Simulation summary

Zn2LiGe (space group F-43m) was studied in DFT (r2SCAN), where its density ρ equals 5.77 g/cm3, its E_coh per atom equals 2.13 eV/atom and its density of states at the Fermi level equals 0.279 per eV per atom.
The (011) surface of IrOsRe2 (space group Pmm2) was studied in DFT (r2SCAN), where its surface energy equals 3.5 J/m^2.